First-principles data

Lu2SSe2 [C2] / HSE06 / formation energy -2.1 eV/atom
rhombohedral La$_4$Ag$_2$PbGa [#166] / r2SCAN / formation energy -0.5 eV/atom
monoclinic Hf$_4$Pt$_3$Co [#6] / rMS-RPBEl / formation energy -1.0 eV/atom
tetragonal BaAgCuBi$_2$ [#129] / MS0 / formation energy -0.5 eV/atom
C6H14Cl4CoP2 [P21/c] / rVV10 / formation energy -0.3 eV/atom
orthorhombic Al$_3$Ga$_4$N$_4$P$_3$ [#44] / rev-vdW-DF2 / formation energy -0.5 eV/atom
monoclinic InSnBi [#8] / PBEsol / formation energy 0.1 eV/atom
monoclinic Sr$_3$IrC$_3$P$_2$N [#6] / PBEsol / formation energy -0.4 eV/atom